Q: What does r²SCAN+rVV10 give for layered hexagonal ZnO alloyed with Mg (66.7% of the cation sublattice), flat layers imposed (stress-free, one quasi-random Mg32Zn16O48 cell)?
A: The mean net Bader charge of Mg is 1.74 e, the mean net Bader charge of Zn is 1.29 e and the mean net Bader charge of O is -1.59 e.

Task: estimate the r²SCAN+rVV10 result for monoclinic (P21/c) HfO2 with Mg on 3.12% of the cation sites and compensating vacancies on 1.56% of the O sites (clamped to the polar phase's (001) plane at +2% biaxial strain, in its own lowest orientation, one quasi-random Hf31MgO63 cell).
Answer: mean net Bader charge of Mg 1.77 e, mean net Bader charge of Hf 2.72 e and mean net Bader charge of O -1.37 e

Q: What does r²SCAN+rVV10 give for polar orthorhombic (Pca21) HfO2 with Mg on 6.25% of the cation sites and compensating vacancies on 3.12% of the O sites ((111) film at 0% biaxial strain, one quasi-random Hf30Mg2O62 cell)?
A: The mean net Bader charge of Mg is 1.77 e, the mean net Bader charge of Hf is 2.72 e and the mean net Bader charge of O is -1.38 e.

Task: estimate the r²SCAN+rVV10 result for (Mg, W)-codoped t-Hf0.5Zr0.5O2 (P42/nmc) with dopants on 3.12% and 3.12% of cation sites, respectively (stress-free, one quasi-random Hf15Zr15MgWO64 cell).
Answer: mean net Bader charge of Mg 1.77 e, mean net Bader charge of Hf 2.74 e, mean net Bader charge of Zr 2.70 e, mean net Bader charge of W 3.10 e and mean net Bader charge of O -1.35 e

Q: What does r²SCAN+rVV10 give for antipolar Pbca-Hf0.5Zr0.5O2 with 3.12% of the host cations replaced by magnesium and 1.56% of the oxygen sites left vacant to compensate (clamped to the polar phase's (111) plane at +3% biaxial strain, in its own lowest orientation, one quasi-random Zr16Hf15MgO63 cell)?
A: The mean net Bader charge of Mg is 1.77 e, the mean net Bader charge of Hf is 2.73 e, the mean net Bader charge of Zr is 2.69 e and the mean net Bader charge of O is -1.36 e.

Task: estimate the r²SCAN+rVV10 result for the polar Pca2₁ phase of Hf0.5Zr0.5O2 with 6.25 cat.% Mg and compensating vacancies on 3.12% of O sites ((001) film at +2% biaxial strain, one quasi-random Hf15Zr15Mg2O62 cell).
Answer: mean net Bader charge of Mg 1.77 e, mean net Bader charge of Hf 2.73 e, mean net Bader charge of Zr 2.69 e and mean net Bader charge of O -1.37 e

Task: estimate the r²SCAN+rVV10 result for the polar Pca2₁ phase of ZrO2 with 3.12 cat.% Mg and compensating vacancies on 1.56% of O sites (clamped to the polar phase's (001) plane at +3% biaxial strain, in its own lowest orientation, one quasi-random Zr31MgO63 cell).
Answer: mean net Bader charge of Mg 1.76 e, mean net Bader charge of Zr 2.69 e and mean net Bader charge of O -1.35 e

Q: What does r²SCAN+rVV10 give for the polar Pca2₁ phase of HfO2 with 3.12 cat.% Mg and compensating vacancies on 1.56% of O sites (stress-free, one quasi-random Hf31MgO63 cell)?
A: The mean net Bader charge of Mg is 1.77 e, the mean net Bader charge of Hf is 2.73 e and the mean net Bader charge of O is -1.37 e.

Q: What does r²SCAN+rVV10 give for wurtzite AlN co-doped with 12.5% Mg and 12.5% Hf on the cation sublattice, with the dopants filling adjacent basal planes one after another (stress-free, Al36Mg6Hf6N48 cell)?
A: The mean net Bader charge of Mg is 1.69 e, the mean net Bader charge of Al is 2.49 e, the mean net Bader charge of Hf is 2.25 e and the mean net Bader charge of N is -2.36 e.

Q: What does r²SCAN+rVV10 give for magnesium-doped Hf0.5Zr0.5O2, monoclinic P21/c polymorph, 6.25% cation-site substitution, 3.12% of O sites vacant as compensation (stress-free, one quasi-random Hf15Zr15Mg2O62 cell)?
A: The mean net Bader charge of Mg is 1.77 e, the mean net Bader charge of Hf is 2.71 e, the mean net Bader charge of Zr is 2.68 e and the mean net Bader charge of O is -1.36 e.

Q: What does r²SCAN+rVV10 give for ZrO2:(Mg,W) in the polar Pca2₁ phase, on 3.12% and 3.12% of cation sites respectively (stress-free, one quasi-random Zr30MgWO64 cell)?
A: The mean net Bader charge of Mg is 1.78 e, the mean net Bader charge of Zr is 2.69 e, the mean net Bader charge of W is 3.14 e and the mean net Bader charge of O is -1.34 e.

Task: estimate the r²SCAN+rVV10 result for wurtzite ZnO doped with 66.7% Mg on the cation sites ((0001) film at -1% biaxial strain, one quasi-random Mg32Zn16O48 cell).
Answer: mean net Bader charge of Mg 1.73 e, mean net Bader charge of Zn 1.26 e and mean net Bader charge of O -1.58 e

Task: estimate the r²SCAN+rVV10 result for magnesium-doped HfO2, monoclinic P21/c polymorph, 6.25% cation-site substitution, 3.12% of O sites vacant as compensation (stress-free, one quasi-random Hf30Mg2O62 cell).
Answer: mean net Bader charge of Mg 1.77 e, mean net Bader charge of Hf 2.72 e and mean net Bader charge of O -1.37 e

Q: What does r²SCAN+rVV10 give for tetragonal (P42/nmc) ZrO2 with Mg on 9.38% of the cation sites and compensating vacancies on 4.69% of the O sites (stress-free, one quasi-random Zr29Mg3O61 cell)?
A: The mean net Bader charge of Mg is 1.77 e, the mean net Bader charge of Zr is 2.69 e and the mean net Bader charge of O is -1.37 e.

Task: estimate the r²SCAN+rVV10 result for Mg-doped tetragonal (P42/nmc) ZrO2 with Mg on 6.25% of cation sites and compensating vacancies on 3.12% of O sites (clamped to the polar phase's (001) plane at +2% biaxial strain, in its own lowest orientation, one quasi-random Zr30Mg2O62 cell) (remark: the tetragonal cell is distorted, and is tetragonal only on average).
Answer: mean net Bader charge of Mg 1.77 e, mean net Bader charge of Zr 2.69 e and mean net Bader charge of O -1.36 e